Simulation summary

| crystal | space group | system | method | remark | result |
|---|---|---|---|---|---|
| orthorhombic Ba$_3$PdCd$_3$ | Imm2 | - | r2SCAN meta-GGA | - | cell volume per atom 35.7 Å3/atom |
| SrAu3Ge | P4/nmm | - | r2SCAN meta-GGA | - | modulus of rigidity 24 GPa; modulus of elasticity 65 GPa |
| tetragonal CuBe$_2$GaS$_4$ | I$\bar{4}$2m | substitutional manganese on the gallium site (Mn$_{\mathrm{Ga}}$) | the study of a defect (r2SCAN, against HSE06's band edges) | - | ΔH$_f$ of the defect at E$_F$ = E$_{VBM}$ + E$_g$/2 in its most favorable growth limit -0.30 eV |
| Sr3NbO6 | P21/c | - | r2SCAN meta-GGA | - | bulk modulus K 105 GPa |
| B3 BeSe | - | - | r2SCAN+rVV10 | - | cell volume per atom 17.1 Å3/atom |
| triclinic GdCuW$_2$O$_8$ | P$\bar{1}$ | - | r2SCAN+U | - | formation enthalpy -2.38 eV per atom |
| Lu2Te4O11 | C2/c | - | HSE06 hybrid DFT | without LO-TO splitting | maximum zone-center phonon frequency (no LO-TO splitting) 810 cm^-1 |
| GdMgTl2 | P4/mmm | - | r2SCAN meta-GGA | - | magnetic moment per atom 0.00 Bohr magnetons per atom |